DFT results

Task: estimate the LDA on r2SCAN+rVV10 geometries result for an MFM capacitor at V = 0 (film: Pca21 ZrO2 (001), both electrodes: Mo (110)) (8 cation planes thick, bcc Mo strained to fit the film, abrupt single-domain model, polarization counted from cubic fluorite, with 1/2 O added and 1/2 H added for each outermost cation at its top interface, polarized away from the top interface) (remark: not checked against measurements).
Answer: n-type Schottky barrier shift at the top interface with respect to the stoichiometric case -0.16 eV

Task: estimate the RPBE on r2SCAN+rVV10 geometries result for a RuAl(110)/Pca2_1-Hf0.5Zr0.5O2(001)/RuAl(110) heterostructure under short-circuit boundary conditions (8 cation planes thick, ordered alloy, CsCl-type RuAl strained to fit the film, abrupt single-domain model, polarization counted from cubic fluorite, with 1/2 O removed and 1/2 N added for each outermost cation at its top interface, polarized toward the top interface) (remark: not checked against measurements).
Answer: n-type Schottky barrier shift at the top interface with respect to the stoichiometric case -0.03 eV